Crystal	Method	Result	experiment
Be₂C (111) (Fm3̄m)/InSb (111)A (F4̄3m) heterojunction	r2SCAN+rVV10 with HSE06 band edges	valence offset (film less substrate) -0.344 eV; conduction offset (film less substrate) 1.35 eV	-
HgCdTe₂ (100) (P4̄m2) [zincblende (110)]/Ba₃V₂O₈ (011̄2) (R3̄m) heterojunction	r2SCAN+rVV10 with HSE06 band edges	valence offset (film less substrate) 2.60 eV; conduction offset (film less substrate) -2.31 eV	-
Pb₂ZrTiO₆ (100) (I4mm) [perovskite (110)]/La₂O₃ (110) (Ia3̄) heterojunction	r2SCAN+rVV10 with HSE06 band edges	valence offset (film less substrate) 0.254 eV	-
LiCoO₂ (101̄4) (R3̄m)/Si (100) (Fd3̄m) heterojunction	r2SCAN+rVV10 with HSE06 band edges	valence offset (film less substrate) -1.82 eV; conduction offset (film less substrate) 1.31 eV	-
Sr₄As₂O (101) (I4/mmm)/Zn₂PN₃ (100) (Cmc2₁) heterojunction	r2SCAN+rVV10 with HSE06 band edges	valence offset (film less substrate) 2.06 eV; conduction offset (film less substrate) -0.404 eV	-
MoO₃ (100) (Pnma)/BaF₂ (111) (Fm3̄m) heterojunction	r2SCAN+rVV10 with HSE06 band edges	valence offset (film less substrate) -0.545 eV; conduction offset (film less substrate) -6.18 eV	-
P31c Si3N4(10-10) on Fd-3m Si(100), fit 2	r2SCAN+rVV10 with HSE06 band edges	valence offset (film less substrate) -2.69 eV; conduction offset (film less substrate) 2.34 eV	the interface of Si with Si3N4 (amorphous): valence band offset = 1.7 eV (in size, film, both layers hydrogenated amorphous, approximate, XPS), conduction band offset = 2.1 eV (Si3N4's edge is the higher, film, tunnelling barrier from n+ poly-Si gate)
P42/mnm GeO2(100) on F-43m TiPtGe(110)	r2SCAN+rVV10 with HSE06 band edges	valence offset (film less substrate) -2.91 eV; conduction offset (film less substrate) -0.660 eV	-
P6322 BaAl2O4(0001) on I4/mcm SrS2(001)	r2SCAN+rVV10 with HSE06 band edges	valence offset (film less substrate) -2.04 eV; conduction offset (film less substrate) 1.22 eV	-
BaTi₂O₅ (001) (C2)/Bi₂Se₃O₁₀ (110) (C2/c) heterojunction	r2SCAN+rVV10 with HSE06 band edges	valence offset (film less substrate) 1.56 eV; conduction offset (film less substrate) 0.434 eV	-
GeSb₂Te₄ (0001) (R3̄m)/YScO₃ (110) (Pnma) heterojunction	r2SCAN+rVV10 with HSE06 band edges	valence offset (film less substrate) 1.72 eV; conduction offset (film less substrate) -4.36 eV	-
Rb₂HgO₂ (001) (I4/mmm)/Li₃P (101̄1) (P6₃/mmc) heterojunction, fit 3	r2SCAN+rVV10 with HSE06 band edges	valence offset (film less substrate) -2.90 eV; conduction offset (film less substrate) -0.788 eV	-
AgBr (110) (Fm3̄m)/CuInS₂ (110) (I4̄2d) heterojunction	r2SCAN+rVV10 with HSE06 band edges	valence offset (film less substrate) -0.560 eV; conduction offset (film less substrate) 0.196 eV	-
K₂O (111) (Fm3̄m)/GaSe (0001) (P6̄m2) heterojunction	r2SCAN+rVV10 with HSE06 band edges	valence offset (film less substrate) 0.891 eV; conduction offset (film less substrate) 2.33 eV	-
CaS (100) (Fm3̄m)/PbTiO₃ (100) (Pm3̄m) heterojunction	r2SCAN+rVV10 with HSE06 band edges	valence offset (film less substrate) 1.26 eV; conduction offset (film less substrate) 1.95 eV	-
P-4m2 Si3Ge(110) [diamond structure (100)] on P4mm BaTiO3(100)	r2SCAN+rVV10 with HSE06 band edges	valence offset (film less substrate) 2.67 eV; conduction offset (film less substrate) 0.214 eV	-
ZrO₂ (001) (P4₂/nmc)/ZnAl₂S₄ (100) (Fd3̄m) heterojunction	r2SCAN+rVV10 with HSE06 band edges	valence offset (film less substrate) -1.46 eV; conduction offset (film less substrate) 0.820 eV	-
MoS₂ (0001) (P6₃/mmc)/CdS (0001)A (P6₃mc) heterojunction	r2SCAN+rVV10 with HSE06 band edges	valence offset (film less substrate) 0.186 eV; conduction offset (film less substrate) -0.560 eV	-
AlGa₃N₄ (010) (Cm) [wurtzite (11-20)]/KI (110) (Fm3̄m) heterojunction	r2SCAN+rVV10 with HSE06 band edges	valence offset (film less substrate) 0.332 eV; conduction offset (film less substrate) -0.647 eV	-
Pnnm FeP2(010) on Fm-3m PbSe(110), fit 2	r2SCAN+rVV10 with HSE06 band edges	valence offset (film less substrate) -0.517 eV; conduction offset (film less substrate) 0.787 eV	-
WS₂ (0001) (P6₃/mmc)/PbTe (100) (Fm3̄m) heterojunction	r2SCAN+rVV10 with HSE06 band edges	valence offset (film less substrate) -0.685 eV; conduction offset (film less substrate) 0.434 eV	-
BaZrO₃ (100) (Pm3̄m)/GeO₂ (100) (P4₂/mnm) heterojunction	r2SCAN+rVV10 with HSE06 band edges	valence offset (film less substrate) 1.37 eV; conduction offset (film less substrate) 2.30 eV	-
Si₂CN₄ (100) (Aea2)/ScNiSb (110) (F4̄3m) heterojunction	r2SCAN+rVV10 with HSE06 band edges	valence offset (film less substrate) -2.72 eV; conduction offset (film less substrate) 2.68 eV	-
RbGeI₃ (110) (Pm3̄m)/AlInN₂ (100) (Pmc2₁) [wurtzite (11-20)] heterojunction	r2SCAN+rVV10 with HSE06 band edges	valence offset (film less substrate) 3.31 eV; conduction offset (film less substrate) 1.15 eV	-